monoclinic HfO$_2$ (P2$_1$/c, no. 14), La–Nb complex (La$_\text{Hf}$–Nb$_\text{Hf}$), charge 0, atom: Nb with 7 O at 1.87 to 2.24 Å, part of the defect; PBEsol ΔSCF on r2SCAN geometries (remark: such values missed their lab check, which had only other elements); core-level Nb 3d binding-energy shift (relative to Nb on Hf's site at charge +1): -0.32 eV
α-cristobalite SiO2(101) with 4.9 single silanols per nm², band of the symmetric Ga-C stretch of CH3 bonded to Ga (mixed with the Ga-O stretch of O bonded to Ga and Si; motion of the slab's own bonds; 2 modes per cell) at the reacting site after the step O-SiMe3* + GaMe3 → O-GaMe2* + SiMe4 (earlier: SiMe3(NMe2) binds at O-H and loses NMe2 as HNMe2), 1.6 nm² cell; rev-vdW-DF2 (remark: such values missed their lab check in r2SCAN+rVV10; the product may have lower forms; less sure, as it couples to atoms that were held); harmonic wavenumber (intensity-weighted mean): 545 cm-1